1. Ru2Al3 in I4/mmm, antisite disorder, long-range order parameter 0.50, where 1 is ordered and 0 random: PBEsol (remark: a cell changed shape, which a film might not allow) d_min(Ru–Ru) 2.45 Å, shortest Ru–Al distance 2.37 Å, d_min(Al–Al) 2.51 Å
2. amorphous Ru20Si80, melt-quenched: PBEsol (remark: not fully relaxed; a learned potential made the glass) closest Ru···Ru contact 2.75 Å, shortest Ru–Si distance 2.26 Å, closest Si···Si contact 2.29 Å